Task: estimate the r²SCAN+U result for Cs3SrPu2Br9 (P-3m1).
Answer: magnetic moment 0.80 μB per atom

Task: estimate the r²SCAN+U result for CuZnRhO$_{4}$ (Imma).
Answer: magnetic moment 0.00 μB per atom

Task: estimate the r²SCAN+U+rVV10 result for CuTcCl$_{6}$ (C2/m).
Answer: magnetic moment 0.00 μB per atom

Q: What does r²SCAN+U give for GaMoF$_{6}$ (R$\bar{3}$)?
A: The magnetic moment is 0.38 μB per atom.

Task: estimate the r²SCAN+U result for Cs$_{3}$PuO$_{4}$(OH)$_{2}$·3H$_{2}$O (C2/c).
Answer: magnetic moment 0.05 μB per atom

Q: What does r2SCAN give for Hf$_{5}$VRu$_{4}$ (P4/mmm)?
A: The magnetic moment is 0.00 μB per atom.

Task: estimate the r2SCAN result for Sc2TiAuO (P4/mmm).
Answer: magnetic moment 0.00 μB per atom

Task: estimate the r²SCAN+U result for Ra2MnNbO6 (I4/mmm).
Answer: magnetic moment 0.00 μB per atom

Q: What does r2SCAN give for In2Pd3Ce (Pnma, No. 62)?
A: The magnetic moment is 0.00 μB per atom.

Task: estimate the r²SCAN+U result for Ba2FeGe2O7 (P-421m).
Answer: magnetic moment 0.00 μB per atom

Q: What does r2SCAN give for Y$_{8}$IrIn$_{3}$ (P6$_{3}$mc)?
A: The magnetic moment is 0.00 μB per atom.

Task: estimate the r²SCAN+U result for Ag$_{3}$CrCl$_{2}$F$_{6}$ (C2/m).
Answer: magnetic moment 0.08 μB per atom

Task: estimate the r²SCAN+U+rVV10 result for RbBiCrCl$_{6}$ (C2).
Answer: magnetic moment 0.44 μB per atom

Task: estimate the r2SCAN result for Ag$_{2}$Cr$_{3}$TaS$_{8}$ (Pm).
Answer: magnetic moment 0.00 μB per atom

Q: What does r²SCAN+rVV10 give for Rb2LiPuBr6 (P21/c)?
A: The magnetic moment is 0.50 μB per atom.

Q: What does r²SCAN+U give for CaV4O8 (C2/m)?
A: The magnetic moment is 0.46 μB per atom.

Task: estimate the r2SCAN result for Mn$_{5}$Si$_{3}$ (I4mm).
Answer: magnetic moment 0.00 μB per atom

Task: estimate the r2SCAN result for VMnAs (Pnma).
Answer: magnetic moment 0.33 μB per atom

Q: What does r2SCAN give for CsIrTeO$_{6}$ (Imma)?
A: The magnetic moment is 0.00 μB per atom.

Task: estimate the r2SCAN result for Ca$_{4}$IrSb (C2/c).
Answer: magnetic moment 0.04 μB per atom

Task: estimate the r2SCAN result for CaY$_{5}$Mg$_{6}$ (Immm).
Answer: magnetic moment 0.00 μB per atom

Task: estimate the r²SCAN+U result for UCaLiF8 (I-4, No. 82).
Answer: magnetic moment 0.09 μB per atom

Q: What does r2SCAN give for cobalt(III) sulfide (R$\bar{3}$)?
A: The magnetic moment is 0.23 μB per atom.

Task: estimate the r²SCAN+U result for ZnMn$_{11}$O$_{16}$ (C222).
Answer: magnetic moment 0.18 μB per atom

Q: What does r²SCAN+rVV10 give for TlMnScSe3 (Cmcm)?
A: The magnetic moment is 0.00 μB per atom.

Q: What does r2SCAN give for AgGa3(BO3)4 (R32)?
A: The magnetic moment is 0.10 μB per atom.

Task: estimate the r2SCAN result for Zr$_{2}$CoPt$_{9}$ (P4/mmm).
Answer: magnetic moment 0.00 μB per atom

Task: estimate the r²SCAN+U+rVV10 result for Cs$_{2}$LiMnBr$_{5}$ (Cmc2$_{1}$).
Answer: magnetic moment 0.00 μB per atom

Q: What does r2SCAN give for Rh$_{2}$Pd$_{2}$Pt (Cmcm)?
A: The magnetic moment is 0.00 μB per atom.

Q: What does r²SCAN+rVV10 give for Fr2CuCrS4 (Fddd)?
A: The magnetic moment is 0.12 μB per atom.

Task: estimate the r2SCAN result for MnAl$_{3}$ (Pmmn).
Answer: magnetic moment 0.00 μB per atom

Task: estimate the r2SCAN result for CrAl (P4/nmm).
Answer: magnetic moment 0.00 μB per atom